Simulation summary

complex of one oxygen vacancy and 2 hydrogen atoms near the a-HfO2/a-InGaZn4O7 interface, a-InGaZn4O7 side of interface 1, d = 0.6 Å by HSE (remark: one site in one model; a nearby site is lower; a lower state of another sort isn't counted; includes a wider rearrangement of the stack; a lower structure may be missing; not checked against measurements) → interstitial-H binding energy (positive if bound) relative to 2 separate H_i 5.8 Å into amorphous InGaZn4O7, Fermi energy at the a-InGaZn4O7 CBM 0.43 eV